Calculated properties

(100)-oriented N$_{12}$P$_{6}$SZn$_{4}$ surface in I$\bar{4}$3m, #217, outermost layer half a layer of P, subsurface 2 Zn by r2SCAN → height of occupied surface states above the valence-band maximum (VBM) 1.18 eV, empty surface state depth below E$_{C}$ 2.38 eV, isotropic surface stress f (tensile positive) 3.1 N/m
TlBe2(BO3)F2 in R32, (10-14) surface, ending in O over Be by r2SCAN → height of occupied surface states above the valence-band maximum (VBM) 0.36 eV, isotropic surface stress f (tensile positive) 0.1 N/m